Task: estimate the r2SCAN+U result for rhombohedral PuAg2NaCl6 (R-3).
Answer: magnetisation 0.22 T

Task: estimate the r2SCAN+U result for LiAmVF6 (P-31c).
Answer: magnetisation 0.87 T and spin polarisation at Fermi level 100 %

Q: What does DFT (r2SCAN) give for V2MoCo (P4/mmm)?
A: The magnetisation is 0.28 T and the spin polarisation at Fermi level is 55 %.

Task: estimate the r2SCAN+U result for brannerite-type manganese(II) metavanadate (C2/m).
Answer: magnetisation 0.57 T

Task: estimate the DFT (r2SCAN) result for rhombohedral PuSc3Na4S8 (R-3m).
Answer: magnetisation 0.17 T

Task: estimate the DFT (r2SCAN) result for tetragonal Ru2CoCr (P4/mmm).
Answer: magnetisation 0.094 T and spin polarisation at Fermi level -11 %

Q: What does r2SCAN+U give for cubic Nb3CrSr4O12 (Im-3m)?
A: The magnetisation is 0.046 T and the spin polarisation at Fermi level is -100 %.

Task: estimate the DFT (r2SCAN) result for rhombohedral AmCs4O6 (R-3c).
Answer: magnetisation 0.044 T

Task: estimate the r2SCAN+rVV10 result for monoclinic NpRb2CsCl8 (P2/m).
Answer: magnetisation 0.094 T and spin polarisation at Fermi level 65 %

Task: estimate the r2SCAN+rVV10 result for monoclinic PdRhCa6 (C2/m).
Answer: magnetisation 0.007 T and spin polarisation at Fermi level -2 %

Task: estimate the DFT (r2SCAN) result for orthorhombic Zn2SrF7 (Cmmm).
Answer: magnetisation 0.095 T and spin polarisation at Fermi level -100 %

Task: estimate the r2SCAN+U result for CuFeCrO4 (P4122).
Answer: magnetisation 0.88 T